Simulation summary

H-covered Ge(110), reaction Ga(CH3)3(g) + H* → Ga(CH3)2* + CH4(g) (exchange with a surface group; the two bonds swap partners) at a surface Ge atom, 1.36 nm² cell | r2SCAN+rVV10 | transition-state interatomic distance of the Ga–Ge bond made in the reaction 2.78 Å | transition-state interatomic distance of the C–H bond made in the reaction 1.57 Å | R(Ga-C) in the transition-state geometry, bond broken 2.14 Å | R(Ge-H) in the transition-state geometry, bond broken 1.95 Å | lower bound on the size of the imaginary frequency along the reaction coordinate at the TS 1159 cm⁻¹